Simulation summary

When a surface Zn atom (bonded to 4 O; 1.4 Å below the adsorbate-free surface's top heavy atom; one of 3 alike) beside intact adsorbed SiMe2(NMe2)2 on hydroxylated wurtzite ZnO(0001), with 5.6 bridging OH per nm² (coverage 0.92 per nm²) is calculated with PBEsol ΔSCF on r2SCAN+rVV10 geometries (remark: its lab check passed, but had no case like this; the slab has an unscreened polarization field; the slab's own field lowers the top's lines by roughly 0.2 eV against the substrate's; its calibration, in a metal, may not carry over; a bond of the surface opens), the Zn 2p3/2 core-level binding energy (CLBE, from the surface's pre-adsorption vacuum level, aligned to one measured peak) is 1024.26 eV. We ran RPBE ΔSCF on r2SCAN+rVV10 geometries on a Zn atom (bonded to 3 Co of the surface) of the adsorbed product of the step ZnEt* → Zn* + Et* (earlier: ZnEt2 dissociates at its bond to Et) on bare Co(0001) (coverage 1.19 per nm²) (remark: its lab check passed, but had no case like this; its calibration, in a metal, may not carry over; the product may have lower forms) and found that its binding energy of the Zn 2p3/2 photoemission line (zero at the Fermi level, calibrated using one measured line) is 1021.29 eV. When a Zn atom (bonded to 2 O of the surface) of the adsorbed product of the step O-H* + O-Zn(OH)* → (O)2Zn* + H2O (earlier: ZnMe2 binds at O-H and loses Me as CH4, then H2O replaces the grafted group's Me with OH, releasing CH4) on amorphous SiO2 with 4.1 OH per nm² (coverage 0.69 per nm²) is calculated with HSE06 ΔSCF on r2SCAN+rVV10 geometries (remark: its lab check passed, but had no case like this; one small patch, and a learned potential made the glass; the surface is metastable, as it has a lower form; its calibration, in a metal, may not carry over; the product may have lower forms), the Zn 2p3/2 core-level binding energy (CLBE, from the surface's pre-adsorption vacuum level, aligned to one measured peak) is 1029.16 eV.